With r2SCAN meta-GGA, we obtain for an O atom (bonded to 1 In and 3 Zn; 3.35 Å from the defect) at interstitial H (charge +1; as a hydroxyl; nearest metals Zn at 2.6 Å, In at 2.8 Å, Zn at 2.8 Å, In at 2.9 Å and Ga at 3.0 Å) in amorphous In-Ga-Zn-O (In:Ga:Zn = 5:1:3) (remark: such values missed their lab check; a learned potential made the glass; includes a lasting rearrangement of the glass) a nuclear quadrupole coupling constant C_Q of ¹⁷O of 2.01 MHz and a ηQ of 0.87.